Calculated properties

detailed balance with unit sticking on rev-vdW-DF2 gives adsorbed SiF3N(CH3)2 on the Ni-terminated (100) surface of δ-Ni2Si (axis convention b < a < c) (remark: this method missed its lab check on binding energies) a log10 of the desorption rate constant in s⁻¹ at 200 °C of 7.2, a log10 of the desorption rate constant in s⁻¹ at 300 °C of 9.0 and a log10 of the desorption rate constant in s⁻¹ at 400 °C of 10.3.
detailed balance with unit sticking on r2SCAN+rVV10//rev-vdW-DF2 gives Ir(CH2CHCH2)3 on Ir(211) (remark: the same calculation in rev-vdW-DF2 missed its lab check on binding energies) a log10 of the desorption rate constant in s⁻¹ at 200 °C of -48.4, a log10 of the desorption rate constant in s⁻¹ at 300 °C of -36.6 and a log10 of the desorption rate constant in s⁻¹ at 400 °C of -28.4.
detailed balance with unit sticking on optB88-vdW//rev-vdW-DF2 gives cyclo[CH2CH2CH2CH2CH2CH2](ads) on RuAl(100), Al-terminated (remark: the same calculation in rev-vdW-DF2 missed its lab check on binding energies) a log10 of the desorption rate constant in s⁻¹ at 200 °C of 9.8, a log10 of the desorption rate constant in s⁻¹ at 300 °C of 10.7 and a log10 of the desorption rate constant in s⁻¹ at 400 °C of 11.2.
detailed balance with unit sticking on rev-vdW-DF2 predicts that CH3CH(CH3)NCHCHNC(CH2)CH3 adsorbed on Al/Co-terminated CoAl(110) (remark: this method missed its lab check on binding energies) has a log10 of the desorption rate constant in s⁻¹ at 200 °C of -20.9, a log10 of the desorption rate constant in s⁻¹ at 300 °C of -13.5 and a log10 of the desorption rate constant in s⁻¹ at 400 °C of -8.4.
detailed balance with unit sticking on rev-vdW-DF2 gives SiO on Si-terminated MnP-type RhSi(011), axes b < a < c (remark: this method missed its lab check on binding energies) a log10 of the desorption rate constant in s⁻¹ at 200 °C of -14.5, a log10 of the desorption rate constant in s⁻¹ at 300 °C of -9.1 and a log10 of the desorption rate constant in s⁻¹ at 400 °C of -5.3.
detailed balance with unit sticking on RPBE//rev-vdW-DF2 gives CH2CHCHCH2 on Ru(10-15) (remark: the same calculation in rev-vdW-DF2 missed its lab check on binding energies) a log10 of the desorption rate constant in s⁻¹ at 200 °C of -3.5, a log10 of the desorption rate constant in s⁻¹ at 300 °C of 0.2 and a log10 of the desorption rate constant in s⁻¹ at 400 °C of 2.8.
detailed balance with unit sticking on rev-vdW-DF2 gives SiHF3(ads) on hex. MoSi2(10-11) (Si-term.) (remark: this method missed its lab check on binding energies) a log10 of the desorption rate constant in s⁻¹ at 200 °C of 13.1, a log10 of the desorption rate constant in s⁻¹ at 300 °C of 13.3 and a log10 of the desorption rate constant in s⁻¹ at 400 °C of 13.5.
detailed balance with unit sticking on r2SCAN+rVV10//rev-vdW-DF2 predicts that Rh(CH2CHCH2)3 on Rh(111) (remark: the same calculation in rev-vdW-DF2 missed its lab check on binding energies; the slab's lower magnetic state isn't used) has a log10 of the desorption rate constant in s⁻¹ at 200 °C of 0.4, a log10 of the desorption rate constant in s⁻¹ at 300 °C of 3.3 and a log10 of the desorption rate constant in s⁻¹ at 400 °C of 5.3.
detailed balance with unit sticking on optB88-vdW//rev-vdW-DF2 predicts that adsorbed CH3CHCH2 on Si-terminated NiSi2(111) (remark: the same calculation in rev-vdW-DF2 missed its lab check on binding energies) has a log10 of the desorption rate constant in s⁻¹ at 200 °C of 6.8, a log10 of the desorption rate constant in s⁻¹ at 300 °C of 8.7 and a log10 of the desorption rate constant in s⁻¹ at 400 °C of 10.1.
detailed balance with unit sticking on optB88-vdW//rev-vdW-DF2 gives adsorbed Al(C5H7O2)I2 on the mixed Al–Rh-terminated (110) facet of RhAl (acac: acetylacetonate) (remark: the same calculation in rev-vdW-DF2 missed its lab check on binding energies; an adsorbate has partly split; some starts fell apart, so it may be short-lived) a log10 of the desorption rate constant in s⁻¹ at 200 °C of -13.1, a log10 of the desorption rate constant in s⁻¹ at 300 °C of -7.8 and a log10 of the desorption rate constant in s⁻¹ at 400 °C of -4.0.
detailed balance with unit sticking on r2SCAN+rVV10//rev-vdW-DF2 gives the CH3C(CH2)NH2 adsorbate on the Ni/Si-terminated NiSi(111) facet (remark: the same calculation in rev-vdW-DF2 missed its lab check on binding energies) a log10 of the desorption rate constant in s⁻¹ at 200 °C of -8.5, a log10 of the desorption rate constant in s⁻¹ at 300 °C of -3.6 and a log10 of the desorption rate constant in s⁻¹ at 400 °C of -0.2.
detailed balance with unit sticking on r2SCAN+rVV10//rev-vdW-DF2 predicts that cod adsorbed on Si-terminated IrSi(011) (axes b < a < c) (cod: 1,5-cyclooctadiene) (remark: the same calculation in rev-vdW-DF2 missed its lab check on binding energies) has a log10 of the desorption rate constant in s⁻¹ at 200 °C of -4.9, a log10 of the desorption rate constant in s⁻¹ at 300 °C of -0.6 and a log10 of the desorption rate constant in s⁻¹ at 400 °C of 2.4.
detailed balance with unit sticking on RPBE//rev-vdW-DF2 predicts that F* on Cu(111) (remark: the same calculation in rev-vdW-DF2 missed its lab check on binding energies) has a log10 of the desorption rate constant in s⁻¹ at 200 °C of -22.4, a log10 of the desorption rate constant in s⁻¹ at 300 °C of -16.0 and a log10 of the desorption rate constant in s⁻¹ at 400 °C of -11.5.
detailed balance with unit sticking on RPBE//rev-vdW-DF2 predicts that AlH2Cp adsorbed on Al-terminated Al3Ta(110) (remark: the same calculation in rev-vdW-DF2 missed its lab check on binding energies) has a log10 of the desorption rate constant in s⁻¹ at 200 °C of 2.3, a log10 of the desorption rate constant in s⁻¹ at 300 °C of 5.1 and a log10 of the desorption rate constant in s⁻¹ at 400 °C of 7.0.
detailed balance with unit sticking on r2SCAN+rVV10//rev-vdW-DF2 gives the IrF5 adsorbate on the Al/Ir-terminated IrAl(110) facet (remark: the same calculation in rev-vdW-DF2 missed its lab check on binding energies; some starts fell apart, so it may be short-lived) a log10 of the desorption rate constant in s⁻¹ at 200 °C of -46.5, a log10 of the desorption rate constant in s⁻¹ at 300 °C of -35.0 and a log10 of the desorption rate constant in s⁻¹ at 400 °C of -27.1.
detailed balance with unit sticking on r2SCAN+rVV10//rev-vdW-DF2 gives SiCl3I on the Si-terminated PtSi(011) surface (axes b < a < c) (remark: the same calculation in rev-vdW-DF2 missed its lab check on binding energies) a log10 of the desorption rate constant in s⁻¹ at 200 °C of 11.7, a log10 of the desorption rate constant in s⁻¹ at 300 °C of 12.4 and a log10 of the desorption rate constant in s⁻¹ at 400 °C of 13.0.
detailed balance with unit sticking on optB88-vdW//rev-vdW-DF2 predicts that C2H6 adsorbed on Al-terminated γ-TiAl(110) (remark: the same calculation in rev-vdW-DF2 missed its lab check on binding energies) has a log10 of the desorption rate constant in s⁻¹ at 200 °C of 11.7, a log10 of the desorption rate constant in s⁻¹ at 300 °C of 11.9 and a log10 of the desorption rate constant in s⁻¹ at 400 °C of 12.0.
detailed balance with unit sticking on rev-vdW-DF2 predicts that BH2OC(CH3)(CHC(CH3)(O))(ads) on Mo(110) (remark: this method missed its lab check on binding energies) has a log10 of the desorption rate constant in s⁻¹ at 200 °C of -17.3, a log10 of the desorption rate constant in s⁻¹ at 300 °C of -10.8 and a log10 of the desorption rate constant in s⁻¹ at 400 °C of -6.3.
detailed balance with unit sticking on RPBE//rev-vdW-DF2 predicts that adsorbed NO on Al-terminated Al3Ti(110) (remark: the same calculation in rev-vdW-DF2 missed its lab check on binding energies) has a log10 of the desorption rate constant in s⁻¹ at 200 °C of -3.9, a log10 of the desorption rate constant in s⁻¹ at 300 °C of -0.3 and a log10 of the desorption rate constant in s⁻¹ at 400 °C of 2.3.
detailed balance with unit sticking on optB88-vdW//rev-vdW-DF2 predicts that CH3 adsorbed on N/Ti-terminated TiN(100) (remark: the same calculation in rev-vdW-DF2 missed its lab check on binding energies) has a log10 of the desorption rate constant in s⁻¹ at 200 °C of -3.5, a log10 of the desorption rate constant in s⁻¹ at 300 °C of -0.3 and a log10 of the desorption rate constant in s⁻¹ at 400 °C of 2.0.
detailed balance with unit sticking on optB88-vdW//rev-vdW-DF2 gives the AlH3 adsorbate on the Al/Sc-terminated Al3Sc(111) facet (remark: the same calculation in rev-vdW-DF2 missed its lab check on binding energies; some starts fell apart, so it may be short-lived) a log10 of the desorption rate constant in s⁻¹ at 200 °C of -3.2, a log10 of the desorption rate constant in s⁻¹ at 300 °C of 0.1 and a log10 of the desorption rate constant in s⁻¹ at 400 °C of 2.4.
detailed balance with unit sticking on r2SCAN+rVV10//rev-vdW-DF2 gives atomic chlorine adsorbed on CoSi(100) exposing both Co and Si atoms (remark: the same calculation in rev-vdW-DF2 missed its lab check on binding energies; the slab's lower magnetic state isn't used) a log10 of the desorption rate constant in s⁻¹ at 200 °C of -23.1, a log10 of the desorption rate constant in s⁻¹ at 300 °C of -16.6 and a log10 of the desorption rate constant in s⁻¹ at 400 °C of -12.0.
detailed balance with unit sticking on r2SCAN+rVV10//rev-vdW-DF2 gives Ni(iPr-dad)2 adsorbed on Al/Ni-terminated NiAl(110) (iPr-dad: 1,4-diisopropyl-1,4-diazabutadiene) (remark: the same calculation in rev-vdW-DF2 missed its lab check on binding energies) a log10 of the desorption rate constant in s⁻¹ at 200 °C of 6.2, a log10 of the desorption rate constant in s⁻¹ at 300 °C of 8.3 and a log10 of the desorption rate constant in s⁻¹ at 400 °C of 9.7.
detailed balance with unit sticking on r2SCAN+rVV10//rev-vdW-DF2 predicts that adsorbed H2O on Si-terminated NbSi2(10-12) (remark: the same calculation in rev-vdW-DF2 missed its lab check on binding energies) has a log10 of the desorption rate constant in s⁻¹ at 200 °C of 9.7, a log10 of the desorption rate constant in s⁻¹ at 300 °C of 10.5 and a log10 of the desorption rate constant in s⁻¹ at 400 °C of 11.1.
detailed balance with unit sticking on rev-vdW-DF2 predicts that SiF3N(CH3)2 adsorbed on Si-terminated TaSi2(10-12) (remark: this method missed its lab check on binding energies) has a log10 of the desorption rate constant in s⁻¹ at 200 °C of 11.9, a log10 of the desorption rate constant in s⁻¹ at 300 °C of 12.8 and a log10 of the desorption rate constant in s⁻¹ at 400 °C of 13.4.
detailed balance with unit sticking on rev-vdW-DF2 predicts that C6H6 on Si-terminated C54-TiSi2(111) (remark: this method missed its lab check on binding energies) has a log10 of the desorption rate constant in s⁻¹ at 200 °C of 10.6, a log10 of the desorption rate constant in s⁻¹ at 300 °C of 11.3 and a log10 of the desorption rate constant in s⁻¹ at 400 °C of 11.8.
detailed balance with unit sticking on optB88-vdW//rev-vdW-DF2 gives SiBr3CH3(ads) on TiSi(210) (Si-term., b < c < a) (remark: the same calculation in rev-vdW-DF2 missed its lab check on binding energies) a log10 of the desorption rate constant in s⁻¹ at 200 °C of 8.1, a log10 of the desorption rate constant in s⁻¹ at 300 °C of 9.5 and a log10 of the desorption rate constant in s⁻¹ at 400 °C of 10.5.
detailed balance with unit sticking on optB88-vdW//rev-vdW-DF2 predicts that SiH2Br2 on W(110) (remark: the same calculation in rev-vdW-DF2 missed its lab check on binding energies; some starts fell apart, so it may be short-lived) has a log10 of the desorption rate constant in s⁻¹ at 200 °C of -11.4, a log10 of the desorption rate constant in s⁻¹ at 300 °C of -6.5 and a log10 of the desorption rate constant in s⁻¹ at 400 °C of -3.1.
detailed balance with unit sticking on rev-vdW-DF2 predicts that MoO2 adsorbed on the Mo/N-terminated (001) surface of β-Mo2N (remark: this method missed its lab check on binding energies) has a log10 of the desorption rate constant in s⁻¹ at 200 °C of -47.8, a log10 of the desorption rate constant in s⁻¹ at 300 °C of -36.3 and a log10 of the desorption rate constant in s⁻¹ at 400 °C of -28.2.
detailed balance with unit sticking on rev-vdW-DF2 predicts that the HCN adsorbate on the Si/Ti-terminated Ti5Si3(0001) facet (remark: this method missed its lab check on binding energies; the program warned about an electronic state) has a log10 of the desorption rate constant in s⁻¹ at 200 °C of -26.9, a log10 of the desorption rate constant in s⁻¹ at 300 °C of -19.2 and a log10 of the desorption rate constant in s⁻¹ at 400 °C of -13.8.
detailed balance with unit sticking on optB88-vdW//rev-vdW-DF2 predicts that Ta((CH3)3CN)(N(CH3)2)3 adsorbed on N-terminated ε-TaN(10-11) (remark: the same calculation in rev-vdW-DF2 missed its lab check on binding energies; some starts fell apart, so it may be short-lived) has a log10 of the desorption rate constant in s⁻¹ at 200 °C of -22.0, a log10 of the desorption rate constant in s⁻¹ at 300 °C of -14.2 and a log10 of the desorption rate constant in s⁻¹ at 400 °C of -8.8.
detailed balance with unit sticking on optB88-vdW//rev-vdW-DF2 gives adsorbed RuH2(PF3)4 on the Ru/Si-terminated (110) surface of CsCl-type RuSi (remark: the same calculation in rev-vdW-DF2 missed its lab check on binding energies) a log10 of the desorption rate constant in s⁻¹ at 200 °C of 8.9, a log10 of the desorption rate constant in s⁻¹ at 300 °C of 10.6 and a log10 of the desorption rate constant in s⁻¹ at 400 °C of 11.8.